Simulation summary

- Cd4BeTe5 in I-4, carriers: electrons: PBEsol, with HSE06's band energies relative contribution of acoustic phonons to the resistivity for conduction electrons, to the nearest 5 per cent 0.00 %, conduction-band density-of-states mass from the HSE06 band structure 0.12 m_0